| Formula | Space group | System | measured | Method | Remark | Result |
|---|---|---|---|---|---|---|
| Gd2Nb2PO7 | P1 | close pair | - | HISS | - | computed widest gap near the Fermi level 2.217 eV; computed gap between filled and empty levels 2.217 eV; net spin moment of the cell 28 μB; largest spin moment on one atom 6.947 μB |
| Ca2O4Sn | Pbam | Re-for-Sn substitution, on 1 of 4 sublattice sites | undoped Ca2O4Sn (Pbam): band gap 5.05 eV | DFT-HSE06 | doubtful | computed widest gap near the Fermi level 1.962 eV |
| B2 TiCo | Pm-3m | Pb substituting for Co, 1 in 16 | - | DFT-PBEsol | - | substitution energy 2.5 eV |
| ErPdAsP | P4/nmm | - | - | MACE-MPA-0 (machine-learned potential) | - | volume 19 Å³ per atom |
| Ge7Sb | R3m | - | - | DFT-r2SCAN | doubtful: the cell and its end members may not have kept one structure | energy of mixing from Sb and Ge in the R-3m structure 54.65 meV/atom |
| AgHgRbSe2 | C2/m | Ni-for-Ag substitution, on 1 of 6 sublattice sites | - | DFT-r2SCAN | - | lattice constant a 13.95 Å; lattice constant b 4.386 Å; lattice constant c 10.05 Å; mean distance from the doped site to its 6 nearest neighbours 2.701 Å; change in volume per atom -1.550 % |
| C4NbTa2Ti(100) slab | I-4m2 | 6.6 Å thick film | - | HSE12s | doubtful: it includes the strain energy of another functional's geometry | surface energy 1.7 J/m² |
| Br6IrNaRb2 | P-3m1 | - | - | DFT-PBEsol | - | volume 33 Å³ per atom |
| MoNb11 | Cmmm | - | - | DFT-PBEsol | without LO-TO splitting | highest zone-center phonon frequency 230 cm⁻¹ |
| Ca5Ga2In | Fmmm | neutral In self-interstitial, 32-atom supercell, elemental reference states | - | SevenNet-0 (machine-learned potential) | - | formation energy 0.3 eV |
| OsAl | Pm-3m | (110) surface, 10.6 Å film | bulk OsAl (Pm-3m): band gap 0 eV (a metal, no gap) | optB88-vdW | - | computed band gap 0.0 eV |
| Cu2I3Rb(001) slab | Pnma | 16.6 Å thick film | - | DFT-r2SCAN | - | electron affinity 2.8 eV |
| 2H-CrS2 | P63/mmc | - | - | PBEsol+DMFT | - | largest lasting moment of a d shell in the paramagnet 0.000 μB; largest instantaneous moment of a d shell 1.920 μB |
| CrSe8V3 | R-3m | two-dimensional crystal, 1-layer | - | HSE03 | doubtful: the cells may be in different spin or electronic states, so their differences needn't come from the stated change | density of states within about 0.2 eV of the Fermi level 0.180 states/eV per atom; spin polarisation near the Fermi level 45.22 %; largest spin moment on one atom 2.933 μB |
| Ag6MgPd2 | C2/m | - | - | DFT-PBEsol | - | volume 16 Å³ per atom |
| CuGa4Pt(101) slab | P4/mmm | 13.5 Å thick film | - | HISS+SOC | - | density of states within about 0.2 eV of the Fermi level 0.298 states/eV per atom |
| NaScIn2Cl6 | R3 | - | - | DFT-PBEsol | - | computed widest gap near the Fermi level 2.848 eV; computed gap between filled and empty levels 2.848 eV |
| MgRuIn2 | Cmcm | Fe substituting for Ru, 1 in 6 | - | DFT-PBEsol | - | density of states within about 0.4 eV of the Fermi level 0.573 states/eV per atom; spin polarisation near the Fermi level -9.56 %; net spin moment of the cell 2.657 μB; largest spin moment on one atom 2.525 μB |
| BiNbO4 | C2/c | Mo-for-Nb substitution, on 1 of 4 sublattice sites | - | rMS-RPBEl | doubtful: it includes the strain energy of another functional's geometry | substitution energy 3.1 eV |
| O5Sc2Sr2 | C2/m | - | - | BLYP | doubtful: it includes the strain energy of another functional's geometry | formation energy -3.4 eV per atom |
| CuLuSi | P6_3/mmc | - | - | DFT-HSE06 | - | density of states within about 0.4 eV of the Fermi level 0.232 states/eV per atom |
| Cr2HfN5Nb2 | R3m | Mo-for-Cr substitution (site 1 of 2), on 1 of 8 sublattice sites | - | DFT-r2SCAN | - | lattice constant a 3.105 Å; lattice constant c 36.99 Å; mean distance from the doped site to its 6 nearest neighbours 2.211 Å; change in volume per atom 0.681 % |
| CsHSe | R3m | - | - | DFT-r2SCAN | - | mean electron effective mass 0.36 electron masses |
| AlMoO8Sr4 | Cmmm | - | - | BEEF-vdW | - | density of states within about 0.4 eV of the Fermi level 0.274 states/eV per atom; spin polarisation near the Fermi level 76.49 % |